Simulation summary

GGA-PBEsol run on MoCo6Nb [P4/mmm] finished: net magnetic moment μ = 0.4 Bohr magnetons per atom
HSE run on NbMo2Te6 [P-6m2] finished: theoretical band-gap energy = 0.0 eV